{"compound": "Al1 As1 Ga2 P2", "space_group": "Imm2, orthorhombic", "system": "+2% equibiaxial strain in (010)", "method": "r²SCAN", "remark": "without LO-TO splitting", "highest Γ-point phonon frequency [cm-1]": 423}
{"compound": "As1 La2 Sb1", "space_group": "R-3m, rhombohedral", "method": "GGA-PBEsol", "mean atomic volume [Å³/atom]": 31}